r2SCAN+rVV10 predicts that trigonal Ta2C(01-11)/tetragonal MnO2(100) has a minimum interfacial distance of 1.99 Å and an interface dipole barrier of -2.45 eV. r2SCAN+rVV10 gives fcc Pd(100)/sillenite Bi12GeO20(100) a minimum interfacial distance of 2.05 Å. r2SCAN+rVV10 predicts that WC-type MoP(10-11)/perovskite GdGaO3(100) has a minimum interfacial distance of 2.11 Å and an interface dipole barrier of 0.50 eV. r2SCAN+rVV10 gives Fm-3m VN(100) on Fm-3m SrSe(100) a minimum interfacial distance of 2.88 Å and an interface dipole barrier of 0.53 eV. r2SCAN+rVV10 predicts that orthorhombic Zr3AlN(001)/rhombohedral RbLuS2(0001) has a minimum interfacial distance of 3.79 Å and an interface dipole barrier of 2.35 eV. r2SCAN+rVV10 gives monoclinic MoO2(010)/hexagonal GaS(0001) a minimum interfacial distance of 3.06 Å and an interface dipole barrier of 0.27 eV. r2SCAN+rVV10 gives α-V3S(100)/cubic GaN(110) a minimum interfacial distance of 2.03 Å and an interface dipole barrier of -0.48 eV. r2SCAN+rVV10 gives tetragonal TiAl3(101)/cubic La2O3(110) a minimum interfacial distance of 1.76 Å and an interface dipole barrier of 3.37 eV.